Simulation summary

Compound & Case & Functional & Remark & ¹¹⁵In nuclear quadrupole coupling constant (C_Q) [MHz] \\
\hline
amorphous InGaZnO$_{4}$ generated with a cooling rate of 270 K/ps & In atom (bonded to 5 O and 1 H; to 5 O without the defect; 2.34 Å from the defect) at interstitial H (charge -1; as H on metal; nearest metals Ga at 1.7 Å, In at 2.3 Å, Ga at 2.5 Å, Ga at 2.6 Å and Zn at 3.1 Å) & HSE06 on r2SCAN geometries & such values missed their lab check, which had only other elements; a learned potential made the glass; usually not the lowest form at this charge & -122 \\